{"formula": "bare Ge(111), with adatoms and rest atoms (2×2)", "case": "surface Ge atom (bonded to 4 Ge; level with the surface's top heavy atom; one of 3 alike)", "xc": "r2SCAN on r2SCAN+rVV10 geometries", "remark": "the real surface's full reconstruction is left out", "Bader charge of Ge (ground state) [e]": 0.14, "Bader charge of Ge (with the core hole, counting its charge) [e]": -0.09}